Computed values

TASK gives a Ge dangling bond (backed by two Ge and one Si) with added SH near the interface of SiO2 on relaxed Si0.25Ge0.75(001) (0.5 Å into the Si0.25Ge0.75 from interface 2) (remark: one site in one model; one charge is only metastable; a lower structure may be missing; the passivant also bonds to other atoms; its rebonding leaves an atom further out short of a bond; its depth differs with its charge; the same calculation in HSE06 missed its lab check) a (+2/+1) charge transition level above the VBM of Si0.25Ge0.75 of -0.62 eV and a (+1/0) charge transition level above the VBM of Si0.25Ge0.75 of -1.68 eV.